TaSn3S5Te2Se in Pm
functional: rVV10
bulk modulus: 29 GPa

AgIn$_{2}$AsS$_{2}$ in #119
functional: SevenNet-0 (machine-learned potential)
bulk modulus: 46 GPa